Computed values

| Formula | Symmetry | System | Method | Remark | Result |
|---|---|---|---|---|---|
| NH adsorbed on Rh(211) precovered with 9.4 NH per nm² | - | 1.07 nm² cell | RPBE//rev-vdW-DF2 | the same calculation in rev-vdW-DF2 missed its lab check on clean surfaces | formation energy with NH3(g) and H2(g) as reference states 1.64 eV; change in E_ads with respect to the pristine surface (positive = less strongly bound) 1.39 eV |
| monoclinic (P21/c) Hf0.5Zr0.5O2 with uncompensated vacancies on 1.56% of the O sites | - | clamped to the polar phase's (111) plane at +2% biaxial strain, in its own lowest orientation, one quasi-random Hf16Zr16O63 cell | r2SCAN+rVV10 | not checked against measurements | energy relative to the polar orthorhombic Pca2_1 film -14.5 meV per formula unit |
| monoclinic HfO2 | P21/c | Zr on Hf's site next to interstitial H, charge 0, spin 1/2, about C1 symmetry, nucleus: O with 3 Hf at 2.13 to 2.26 Å and 1 Zr at 2.17 Å, 2.17 Å from the atom with the most spin | PBEsol on HSE06 geometries | this charge is never the stable one; the sign means little, as η is near 1 | CQ(¹⁷O) 0.47 MHz |
| IrSi | Pnma | cleavage fracture on (001) planes, MnP-type structure, axes b < a < c, cut between atomic planes 0.79 Å apart, with Si outermost on both sides | DFT (r2SCAN) | r2SCAN probably overstates the clean faces' magnetism | decohesion energy without relaxation at a separation of 0.15 Å beyond the equilibrium interplanar spacing 0.176 J/m^2; decohesion energy without relaxation at a separation of 0.3 Å beyond the equilibrium interplanar spacing 0.584 J/m^2; decohesion energy without relaxation at a separation of 0.45 Å beyond the equilibrium interplanar spacing 1.100 J/m^2; decohesion energy without relaxation at a separation of 0.52 Å beyond the equilibrium interplanar spacing 1.353 J/m^2; decohesion energy without relaxation at a separation of 0.6 Å beyond the equilibrium interplanar spacing 1.642 J/m^2; decohesion energy without relaxation at a separation of 0.8 Å beyond the equilibrium interplanar spacing 2.330 J/m^2 |
| W(110) with half a monolayer of O adsorbed at three-fold hollows in a (2×1) pattern | - | O atom (in CH2O; bonded to H and C; donating an H bond to O) of reacted HCOOH (split into CH2O (on W) and O (on W)), coverage 0.88 per nm² | RPBE ΔSCF on r2SCAN+rVV10 geometries | its lab check passed, but had no case like this; other products may be lower | O 1s core-level binding energy (CLBE, Fermi-level reference, aligned to one measured peak) 532.18 eV |
| the gas-phase ion-pair formation e⁻ + Sc(tBu)Cl2 → ScCl2⁻ + tBu⁺ + e⁻ | - | - | r2SCAN-D4//ωB97X-D3(BJ) | not checked against measurements | thermochemical onset at 0 K 7.87 eV |
| non-crystalline In-Zn oxide of metal composition In:Zn = 1:5 | - | Zn atom (neighbours O at 1.93, 2.00 and 2.07 Å; H at 1.62 Å; nearest metal Zn at 2.57 Å; 1.62 Å from the defect) at an O vacancy holding one H (charge +1; as H on metal; the missing O was bonded to 4 Zn; nearest metals Zn at 1.9 Å, Zn at 2.0 Å, Zn at 2.1 Å, Zn at 3.1 Å and Zn at 3.1 Å) | DFT (r2SCAN) | such values missed their lab check; a learned potential made the glass | ⁶⁷Zn quadrupole coupling constant (C_Q) 18.5 MHz; ηQ 0.32 |
| the aqueous equilibrium [Pb(C2H5O7P2)(H2O)3]⁻ ⇌ [Pb(C2H4O7P2)(H2O)]²⁻ + 2 H2O + H⁺ | - | ligand, in any protonation state: 1-hydroxyethane-1,1-diphosphonate | r2SCAN-D4/SMD//B3LYP-D4 with no outer waters and a literature proton hydration energy | the same calculation in ωB97M-V/SMD missed its lab check; the method's mean absolute error on like measurements is 4.0 log units | acid ionization constant (pK_a) at 25 °C 5.1 |